Ba2Sr2Sb2O (I4/mmm), Bi substituting for Sb, 1 in 10 by BLYP (remark: doubtful: it includes the strain energy of another functional's geometry) → ΔE_sub 0.37 eV
Ga2AlAsSe3 (Cm, monoclinic), Hg(Al), 1 in 6 by TM (remark: doubtful: it includes the strain energy of another functional's geometry) → ΔE_sub 1.86 eV